DFT results

When PbRhCo2Y2 (C2/m, No. 12) is calculated with LDA (VWN), the calculated band gap is 0.00 eV. When ordered Ba0.5Ca0.5O2 (C2/m, No. 12) is calculated with DD-PBE0+SOC, the calculated band gap is 5.71 eV. When Mg2Pd (I4/mmm) is calculated with BEEF-vdW (remark: without LO-TO splitting), the highest zone-center phonon is 292 cm-1. We ran HSE06 on SnCsFBr2 (P2_1/m, No. 11) and found that its calculated smallest direct gap is 3.688 eV. We ran GW (G0W0 from r²SCAN) on Ag2POF5 (Imm2, No. 44) (at the lattice parameters of Ag2AsOF5) and found that its calculated band gap is 5.33 eV. When InB4N5 (Imm2, No. 44) is calculated with PBEsol, the electron effective mass is 0.49 m_e. When sulfur(IV) oxide (SO2) (P2_1, No. 4) (at 1.5 gigapascals) is calculated with vdW-DF-C09, the lowest optical phonon at the zone centre (negative if imaginary) is 84.93 cm⁻¹. When trilithium niobate (Li3NbO4) (I4/mmm, No. 139) (at 3 gigapascals) is calculated with r²SCAN, the lattice constant a is 4.088 Å, the lattice constant c is 8.301 Å, the density is 4.255 g/cm³, the mean distance to the nearest neighbour is 1.995 Å, the shortest distance from Nb to its first shell of neighbours is 1.908 Å and the longest distance from Nb to its first shell of neighbours is 2.044 Å. When FeLaF6 (Fm-3m, No. 225) ((110) biaxial strain, ε = -0.8%) is calculated with HSE06, the largest spin moment on one atom is 4.283 μB, the energy relative to the unstrained cell is 0.969 meV/atom and the mean in-plane stress, positive in tension is -1.010 GPa. When NiPd3Si2 (P-4m2, No. 115) is calculated with SCAN+rVV10 (remark: doubtful), the density of states within about 0.2 eV of the Fermi level is 0.518 states/eV per atom. We ran HSE06+D3(BJ) on silicon monotelluride (SiTe) (Cmc2_1, No. 36) ((010)-plane biaxial strain: -3%, cell clamped out of plane) (remark: without LO-TO splitting) and found that its highest zone-center phonon is 574 cm-1. We ran MACE-MPA-0+D3(BJ) (machine-learned potential) on VBa3Se5 (I4/mcm, No. 140) and found that its volume is 29.1 Å³/atom. When In4Zn2TiZr5 (I4/mmm, No. 139) is calculated with r²SCAN+SOC, the calculated band gap is 0.00 eV. We ran PBEsol on Mg4MnSe2Te3 (Imm2) (remark: not the ground state) and found that its bulk modulus is 42 GPa. We ran LDA on MgIn2GeN4 (I-42m) and found that its volume is 13.2 Å³/atom. When Pt2ZnB (Imma) is calculated with MS-PBEl, the density of states within about 0.4 eV of the Fermi level is 0.253 states/eV per atom. When NaHf2N3 (P-3m1) (-0.5% biaxial strain in the (0001) plane) is calculated with vdW-DF3-opt2, the energy relative to the unstrained cell is 1.067 meV/atom and the mean in-plane stress, positive in tension is -2.417 GPa. We ran LDA on PtFe7 (Im-3m, No. 229) (at the lattice parameters of Fe7Ni) and found that its magnetic moment is 1.83 μB/atom. When LaY (P4/mmm) is calculated with LDA, the density of states within about 0.4 eV of the Fermi level is 1.398 states/eV per atom. We ran PBEsol on SnRhZrLi (F-43m, No. 216) and found that its formation energy is -0.80 eV/atom. We ran PBEsol on ScGe2TaO6 (Amm2, No. 38) and found that its static dielectric constant is 25.8. We ran HSE06+BSE on La2InGaO6 (R-3) and found that its refractive index at 589 nm with excitons is 2.125. When CdCu2SiS3Se (Cm, No. 8) is calculated with B3LYP, the calculated band gap is 2.40 eV. We ran r²SCAN+D4 on N2IBrCl2 (P-1, No. 2) and found that its electron effective mass is 1.66 m_e.